Relaxed structures from a DFT study of S on P's site at the Ga core of the 30° Shockley partial in GaP (F-43m)

They can include metastable forms and reference structures, such as a clean host or a free molecule. Learned potentials proposed many of the starting structures, and made any amorphous part.

The defect in the dipole's cell (Ga288P287S, charge -1), relaxed in r2SCAN:
576
Lattice="20.6184 -18.908 0.9328 19.5518 18.908 -0.8187 0 0 15.4207" pbc="T T T"
P 12.016 9.044 -0.347
Ga 27.627 9.868 -0.27
P 16.529 5.893 -0.179
Ga 25.441 6.692 -0.193
P 18.743 9.036 -0.157
P 25.418 9.048 -0.196
Ga 14.257 9.824 -0.23
P 14.283 12.197 -0.205
Ga 16.579 3.529 -0.113
Ga 23.283 3.539 -0.091
P 23.225 5.897 -0.144
Ga 18.759 6.673 -0.145
Ga 20.972 9.823 -0.149
P 20.984 12.184 -0.114
Ga 16.53 12.969 -0.129
Ga 23.212 12.979 -0.139
P 23.253 15.338 -0.066
P 16.59 15.332 -0.044
Ga 18.838 16.132 -0.016
P 12.281 -0.408 0.118
Ga 14.485 0.385 0.055
Ga 25.824 -2.745 0.231
Ga 12.423 -2.757 0.268
P 28.167 -6.674 0.387
P 30.42 -3.455 0.393
Ga 10.27 -5.876 0.46
Ga 30.404 -5.846 0.483
P 10.222 -3.522 0.466
P 8.067 -6.699 0.58
Ga 5.933 -2.772 0.697
Ga 32.68 -2.707 0.828
P 6.101 -0.41 0.838
Ga 3.904 0.398 0.916
P 39.617 -0.407 1.066
Ga 37.428 0.405 1.129
P 32.843 -0.356 1.219
P 4.081 2.764 1.157
Ga 6.349 3.535 1.228
P 6.391 5.905 1.319
Ga 33.155 3.623 1.458
P 33.202 5.964 1.48
Ga 8.646 6.654 1.492
P 10.951 2.686 1.621
P 30.948 2.897 1.617
Ga 28.757 6.746 1.614
P 28.744 9.089 1.633
Ga 10.893 9.852 1.556
Ga 13.182 3.504 1.731
P 13.153 5.879 1.656
P 26.56 5.91 1.725
Ga 15.389 6.669 1.733
P 15.383 9.039 1.71
Ga 24.304 9.826 1.742
P 17.72 2.747 1.833
P 24.405 2.751 1.839
Ga 19.94 3.53 1.846
Ga 26.609 3.551 1.78
P 19.884 5.89 1.79
Ga 22.106 6.677 1.784
P 22.083 9.035 1.775
Ga 17.62 9.819 1.766
P 17.639 12.184 1.8
P 24.303 12.18 1.777
Ga 19.875 12.974 1.821
P 28.883 -0.39 1.886
Ga 24.533 0.393 1.935
P 19.927 15.336 1.901
Ga 22.165 16.139 1.883
P 15.639 -0.4 1.99
P 22.326 -0.402 1.968
Ga 11.111 0.338 2.04
Ga 17.845 0.388 1.964
P 18.011 -16.138 2.125
Ga 20.242 -15.342 2.094
P 20.234 -3.543 2.102
Ga 15.754 -2.756 2.116
Ga 22.455 -2.759 2.106
P 20.3 -12.982 2.167
Ga 15.868 -12.172 2.224
Ga 22.536 -12.198 2.179
P 15.871 -9.82 2.243
P 22.553 -9.834 2.204
Ga 24.79 -9.057 2.247
Ga 18.092 -9.039 2.202
P 18.069 -6.683 2.182
P 24.78 -6.692 2.219
Ga 13.603 -5.9 2.249
Ga 20.291 -5.901 2.169
P 13.55 -3.548 2.193
P 26.971 -3.538 2.198
Ga 29.198 -2.71 2.243
Ga 30.923 0.644 2.25
Ga 27.013 -5.901 2.288
P 29.281 -9.867 2.388
Ga 11.412 -9.037 2.352
P 11.389 -6.687 2.364
P 31.532 -6.67 2.442
Ga 6.969 -5.931 2.536
Ga 9.174 -2.752 2.481
Ga 33.781 -5.914 2.647
P 6.981 -3.592 2.606
P 33.835 -3.547 2.729
Ga 36.103 -2.778 2.825
P 2.763 -0.398 2.836
Ga 7.2 0.38 2.81
Ga 0.559 0.401 2.9
P 36.324 -0.417 3.03
P 9.262 -0.531 3.109
Ga 34.139 0.373 3.127
P 7.455 2.735 3.17
P 34.247 2.758 3.328
Ga 32.093 6.742 3.422
Ga 9.746 3.432 3.473
P 9.766 5.833 3.456
P 29.857 6.029 3.542
P 12.013 9.038 3.509
Ga 29.879 3.71 3.556
Ga 12.003 6.652 3.557
Ga 14.254 9.821 3.627
Ga 27.633 9.84 3.586
P 14.355 2.725 3.693
P 27.724 2.763 3.699
Ga 16.577 3.526 3.741
P 16.526 5.89 3.675
P 23.228 5.893 3.709
Ga 18.757 6.672 3.71
Ga 25.444 6.688 3.659
P 18.74 9.033 3.696
P 25.417 9.041 3.658
Ga 20.969 9.821 3.706
P 14.278 12.194 3.653
P 20.978 12.182 3.74
Ga 16.522 12.969 3.73
Ga 23.205 12.975 3.718
Ga 27.794 0.381 3.828
P 21.073 2.745 3.782
Ga 23.284 3.534 3.761
P 16.578 15.333 3.818
P 23.242 15.335 3.795
Ga 18.823 16.133 3.841
P 18.998 -0.4 3.893
P 25.605 -0.404 3.901
Ga 14.535 0.366 3.928
Ga 21.203 0.387 3.882
P 21.338 -16.139 4.013
Ga 23.586 -15.35 4.024
P 16.896 -3.546 4.04
Ga 19.106 -2.757 4.016
P 12.345 -0.42 3.994
Ga 16.906 -15.341 4.069
P 16.965 -12.98 4.134
P 23.646 -12.984 4.106
Ga 19.19 -12.193 4.102
P 19.203 -9.832 4.126
Ga 21.432 -9.049 4.127
P 21.414 -6.689 4.105
Ga 16.949 -5.9 4.108
Ga 23.644 -5.91 4.131
P 23.588 -3.55 4.056
Ga 12.446 -2.772 4.138
Ga 25.813 -2.755 4.09
Ga 25.893 -12.208 4.172
P 25.917 -9.836 4.189
Ga 14.757 -9.04 4.179
P 14.735 -6.69 4.161
P 28.17 -6.67 4.241
P 30.436 -3.447 4.237
P 12.541 -9.826 4.253
Ga 28.161 -9.053 4.291
Ga 10.301 -5.954 4.342
Ga 30.408 -5.84 4.331
P 8.076 -6.725 4.439
P 10.269 -3.622 4.368
Ga 5.916 -2.768 4.561
Ga 32.722 -2.737 4.661
P 6.036 -0.401 4.722
Ga 30.998 0.631 4.729
Ga 3.854 0.4 4.803
P 39.589 -0.404 4.924
Ga 37.391 0.401 4.994
P 4.067 2.766 5.021
P 33.044 -0.412 5.066
Ga 6.335 3.536 5.087
P 6.386 5.905 5.18
Ga 33.18 3.617 5.274
P 33.209 5.959 5.326
Ga 8.642 6.652 5.347
P 30.985 2.874 5.429
Ga 10.891 9.852 5.409
P 10.931 2.65 5.478
P 13.145 5.86 5.509
Ga 28.753 6.741 5.498
P 28.746 9.078 5.503
Ga 13.177 3.479 5.582
Ga 26.6 3.55 5.614
P 19.886 5.89 5.643
P 26.554 5.908 5.582
Ga 15.383 6.657 5.587
Ga 22.108 6.674 5.636
P 15.379 9.028 5.565
P 22.079 9.031 5.629
Ga 17.616 9.811 5.62
Ga 24.301 9.815 5.597
P 24.294 12.167 5.632
P 29.059 -0.339 5.729
P 17.732 2.746 5.684
P 24.398 2.749 5.695
Ga 19.949 3.531 5.699
P 17.636 12.175 5.653
Ga 19.869 12.967 5.675
Ga 22.145 16.135 5.738
P 15.714 -0.411 5.836
P 22.306 -0.405 5.835
Ga 17.899 0.39 5.815
Ga 24.503 0.391 5.814
P 19.915 15.329 5.753
Ga 20.23 -15.342 5.95
Ga 11.146 0.307 5.923
P 17.998 -16.139 5.981
P 20.295 -12.98 6.023
Ga 22.531 -12.195 6.034
P 18.069 -6.685 6.038
Ga 20.29 -5.902 6.025
P 13.593 -3.577 6.039
P 20.232 -3.545 5.958
P 26.992 -3.52 6.049
Ga 15.789 -2.767 5.969
Ga 22.451 -2.761 5.963
Ga 15.871 -12.173 6.074
P 15.872 -9.822 6.098
P 22.552 -9.831 6.059
Ga 24.791 -9.051 6.106
Ga 18.092 -9.04 6.057
P 24.785 -6.684 6.076
Ga 13.627 -5.928 6.103
Ga 27.022 -5.889 6.141
Ga 29.224 -2.677 6.08
P 29.278 -9.868 6.244
Ga 11.432 -9.1 6.208
P 11.434 -6.772 6.215
P 31.528 -6.67 6.296
Ga 6.96 -5.96 6.384
Ga 9.18 -2.904 6.356
Ga 33.778 -5.917 6.508
P 6.955 -3.619 6.463
P 33.826 -3.55 6.601
Ga 36.088 -2.769 6.686
P 2.707 -0.402 6.696
Ga 0.526 0.405 6.749
Ga 7.064 0.379 6.712
P 36.263 -0.403 6.916
P 9.154 -0.616 7.041
Ga 34.065 0.43 7.025
P 7.456 2.72 7.026
P 34.232 2.791 7.192
Ga 9.759 3.432 7.335
P 9.764 5.829 7.31
Ga 32.097 6.71 7.281
Ga 29.886 3.594 7.386
P 29.876 5.946 7.392
Ga 12.005 6.649 7.409
P 12.012 9.036 7.361
Ga 27.626 9.838 7.442
P 14.37 2.73 7.542
P 27.704 2.776 7.545
P 16.531 5.892 7.529
Ga 25.44 6.68 7.517
P 25.414 9.034 7.514
Ga 14.255 9.813 7.482
P 14.283 12.185 7.504
Ga 27.872 0.427 7.619
P 21.075 2.745 7.64
Ga 16.591 3.53 7.591
Ga 23.286 3.535 7.619
P 23.225 5.892 7.566
Ga 18.761 6.672 7.563
P 18.739 9.033 7.552
Ga 20.967 9.818 7.561
P 20.972 12.177 7.596
Ga 16.526 12.961 7.582
Ga 23.197 12.967 7.572
P 23.218 15.323 7.647
P 25.664 -0.392 7.732
Ga 14.613 0.378 7.742
P 16.584 15.325 7.662
Ga 18.825 16.13 7.696
P 12.455 -0.449 7.786
P 19 -0.401 7.767
Ga 21.2 0.387 7.753
P 21.328 -16.137 7.868
Ga 16.903 -15.337 7.926
Ga 23.575 -15.342 7.883
P 16.904 -3.551 7.906
P 23.594 -3.543 7.911
Ga 19.112 -2.758 7.878
Ga 25.821 -2.746 7.937
P 16.961 -12.976 7.991
P 23.641 -12.98 7.963
Ga 19.187 -12.19 7.958
Ga 25.891 -12.213 8.035
P 19.202 -9.829 7.983
P 25.916 -9.84 8.048
Ga 14.757 -9.053 8.039
Ga 21.431 -9.046 7.983
P 14.741 -6.702 8.027
P 21.416 -6.685 7.962
Ga 16.953 -5.907 7.969
Ga 23.646 -5.904 7.986
Ga 12.493 -2.809 7.972
P 12.545 -9.857 8.125
Ga 28.159 -9.056 8.146
P 28.166 -6.672 8.097
P 30.42 -3.451 8.092
Ga 10.326 -6.06 8.162
Ga 30.404 -5.844 8.185
P 10.349 -3.753 8.166
P 8.074 -6.734 8.29
Ga 5.881 -2.78 8.413
Ga 32.686 -2.72 8.515
P 5.917 -0.412 8.591
Ga 3.766 0.413 8.659
P 39.593 -0.409 8.781
Ga 37.41 0.402 8.827
P 32.869 -0.368 8.927
P 4.059 2.767 8.878
Ga 6.345 3.512 8.956
P 6.388 5.887 9.04
Ga 33.162 3.608 9.153
P 33.204 5.951 9.201
Ga 8.643 6.646 9.206
P 9.216 -0.62 9.336
P 10.986 2.681 9.324
P 30.952 2.888 9.327
Ga 28.759 6.73 9.327
P 28.748 9.071 9.347
Ga 10.892 9.848 9.264
Ga 13.211 3.513 9.433
P 13.161 5.883 9.361
P 26.559 5.904 9.438
Ga 15.396 6.67 9.443
P 15.384 9.037 9.422
P 17.729 2.748 9.542
Ga 26.611 3.546 9.49
P 19.886 5.891 9.499
Ga 22.108 6.676 9.493
P 22.082 9.034 9.484
Ga 17.621 9.816 9.477
Ga 24.304 9.822 9.45
P 17.636 12.179 9.511
P 24.302 12.175 9.482
Ga 19.869 12.967 9.533
P 28.891 -0.383 9.597
P 24.405 2.749 9.552
Ga 19.947 3.533 9.555
P 19.911 15.328 9.612
Ga 22.14 16.133 9.597
P 15.691 -0.406 9.703
P 22.328 -0.401 9.691
Ga 11.32 0.345 9.666
Ga 17.882 0.391 9.681
Ga 24.536 0.392 9.653
P 18 -16.14 9.834
Ga 20.229 -15.339 9.807
P 20.236 -3.543 9.82
Ga 15.788 -2.763 9.828
Ga 22.456 -2.759 9.821
P 20.293 -12.979 9.878
Ga 15.867 -12.177 9.935
Ga 22.529 -12.194 9.892
P 22.549 -9.831 9.915
Ga 18.091 -9.041 9.917
P 18.07 -6.685 9.901
P 24.779 -6.689 9.932
Ga 20.291 -5.901 9.884
P 13.594 -3.574 9.906
P 26.971 -3.535 9.908
Ga 29.195 -2.704 9.934
Ga 30.951 0.624 9.917
P 15.87 -9.825 9.962
Ga 24.788 -9.055 9.962
Ga 13.625 -5.926 9.96
Ga 27.014 -5.9 9.997
Ga 9.215 -2.9 10.035
P 29.279 -9.872 10.098
Ga 11.432 -9.097 10.073
P 11.431 -6.767 10.086
P 31.531 -6.671 10.148
Ga 6.969 -5.941 10.235
P 6.98 -3.596 10.294
Ga 33.784 -5.93 10.356
P 33.847 -3.55 10.423
Ga 36.118 -2.791 10.537
Ga 7.234 0.332 10.455
P 2.677 -0.407 10.564
Ga 0.503 0.407 10.621
P 36.334 -0.429 10.76
Ga 34.172 0.389 10.765
P 7.514 2.682 10.871
P 34.241 2.751 11.048
Ga 32.095 6.74 11.146
Ga 9.795 3.427 11.193
P 9.777 5.828 11.161
P 12.015 9.041 11.217
Ga 29.885 3.7 11.269
P 29.861 6.02 11.26
Ga 12.011 6.655 11.264
Ga 14.257 9.821 11.339
Ga 27.634 9.845 11.291
P 14.364 2.741 11.4
P 27.727 2.763 11.414
Ga 16.588 3.531 11.449
P 16.532 5.893 11.386
P 23.228 5.894 11.42
Ga 18.761 6.673 11.42
Ga 25.444 6.69 11.37
P 18.743 9.035 11.407
P 25.418 9.044 11.367
Ga 20.971 9.821 11.416
P 14.28 12.195 11.366
P 20.981 12.181 11.449
Ga 16.527 12.963 11.444
Ga 23.207 12.976 11.424
Ga 27.803 0.382 11.545
P 21.071 2.746 11.495
Ga 23.283 3.535 11.473
P 16.582 15.328 11.534
P 23.245 15.333 11.491
P 18.99 -0.398 11.626
P 25.615 -0.402 11.619
Ga 14.538 0.383 11.596
Ga 21.198 0.389 11.605
Ga 18.828 16.131 11.559
P 21.326 -16.136 11.724
Ga 23.577 -15.342 11.742
Ga 19.106 -2.755 11.736
P 12.352 -0.42 11.655
Ga 16.909 -15.346 11.781
P 16.961 -12.984 11.848
P 23.642 -12.979 11.819
Ga 19.188 -12.194 11.816
P 19.201 -9.833 11.841
Ga 21.43 -9.049 11.84
P 21.414 -6.688 11.82
Ga 16.948 -5.898 11.828
Ga 23.644 -5.907 11.844
P 16.895 -3.542 11.769
P 23.59 -3.548 11.771
Ga 12.456 -2.778 11.813
Ga 25.816 -2.754 11.804
Ga 25.894 -12.215 11.889
P 25.919 -9.84 11.901
Ga 14.756 -9.038 11.899
P 14.734 -6.687 11.891
P 30.423 -3.442 11.948
P 12.541 -9.828 11.997
Ga 28.163 -9.055 12.001
P 28.17 -6.669 11.951
Ga 10.303 -5.951 11.997
Ga 30.412 -5.85 12.042
P 10.28 -3.616 11.987
P 8.078 -6.72 12.139
Ga 5.916 -2.757 12.26
Ga 32.714 -2.843 12.357
P 6.03 -0.396 12.385
Ga 30.979 0.641 12.394
Ga 3.849 0.395 12.465
P 39.582 -0.407 12.66
Ga 37.395 0.412 12.722
P 4.079 2.758 12.72
S 33.088 -0.423 12.782
Ga 6.365 3.493 12.794
P 6.397 5.877 12.882
Ga 33.178 3.624 12.992
P 33.211 5.963 13.048
Ga 8.648 6.646 13.054
Ga 10.893 9.849 13.12
P 10.978 2.688 13.191
P 30.993 2.864 13.154
P 13.16 5.887 13.219
Ga 28.753 6.755 13.208
P 28.742 9.096 13.213
P 9.084 -0.549 13.256
Ga 13.197 3.515 13.293
Ga 26.601 3.556 13.328
P 26.556 5.915 13.293
Ga 15.395 6.672 13.298
Ga 22.108 6.677 13.348
P 15.387 9.039 13.276
P 22.083 9.035 13.34
Ga 17.624 9.817 13.332
Ga 24.304 9.825 13.305
P 24.302 12.178 13.336
P 17.722 2.748 13.399
P 24.398 2.752 13.406
Ga 19.943 3.53 13.412
P 19.885 5.891 13.355
P 17.645 12.18 13.366
Ga 19.88 12.971 13.386
Ga 22.17 16.137 13.446
P 29.08 -0.346 13.452
Ga 17.846 0.39 13.534
Ga 24.502 0.394 13.528
P 19.934 15.332 13.464
P 15.636 -0.396 13.561
P 22.305 -0.404 13.551
Ga 11.168 0.334 13.56
P 18 -16.134 13.696
Ga 20.235 -15.339 13.665
P 20.296 -12.979 13.735
Ga 22.532 -12.193 13.748
Ga 20.289 -5.901 13.74
P 20.231 -3.543 13.676
Ga 15.758 -2.753 13.684
Ga 22.45 -2.76 13.678
Ga 15.874 -12.171 13.789
P 15.871 -9.819 13.815
P 22.554 -9.83 13.77
Ga 18.092 -9.039 13.772
Ga 24.793 -9.05 13.815
P 18.068 -6.683 13.756
P 24.787 -6.683 13.785
Ga 13.604 -5.897 13.817
P 13.554 -3.544 13.761
P 26.995 -3.52 13.762
Ga 29.227 -2.685 13.812
Ga 11.413 -9.035 13.93
P 11.391 -6.686 13.941
Ga 27.025 -5.89 13.854
Ga 9.169 -2.754 13.919
P 29.28 -9.872 13.952
P 31.527 -6.669 14.009
Ga 6.966 -5.934 14.086
P 6.98 -3.597 14.149
Ga 33.776 -5.915 14.218
P 33.822 -3.531 14.322
Ga 7.267 0.36 14.347
Ga 36.095 -2.772 14.399
P 2.761 -0.402 14.402
Ga 0.568 0.403 14.466
P 36.257 -0.404 14.626
P 7.491 2.716 14.743
Ga 34.099 0.474 14.843
P 34.237 2.818 14.911
Ga 9.773 3.446 15.042
P 9.773 5.842 15.018
Ga 32.087 6.738 14.993
Ga 29.883 3.604 15.107
P 29.873 5.958 15.099
Ga 12.01 6.658 15.121
Ga 27.876 0.429 15.339
P 14.353 2.742 15.259
P 27.705 2.779 15.256
P 25.668 -0.391 15.438
P 21.07 2.746 15.351
P 18.974 -0.399 15.474
Ga 21.181 0.388 15.46
P 21.343 -16.138 15.575
Ga 16.919 -15.328 15.643
Ga 23.592 -15.349 15.586
P 16.883 -3.542 15.617
P 23.598 -3.543 15.621
Ga 19.096 -2.756 15.588
P 16.966 -12.971 15.704
P 23.649 -12.985 15.67
Ga 19.193 -12.188 15.672
Ga 25.898 -12.216 15.731
P 19.206 -9.829 15.694
Ga 14.75 -9.036 15.749
Ga 21.435 -9.046 15.694
P 14.724 -6.683 15.737
P 21.419 -6.685 15.672
Ga 16.941 -5.898 15.679
Ga 23.649 -5.904 15.696
P 12.531 -9.821 15.835
P 25.919 -9.842 15.751
Ga 28.161 -9.058 15.855
